{"formula": "Be atom occupying an Ru site in amorphous Ru50Ti50", "case": "site-averaged", "xc": "r²SCAN", "remark": "not checked against measurements; a learned potential made the glass; sites were chosen for an easy hop of the host's atom", "binding energy to a neighbouring Ru vacancy (positive if they attract) [eV]": -0.37, "barrier to hop into a neighbouring Ru vacancy [eV]": 0.51}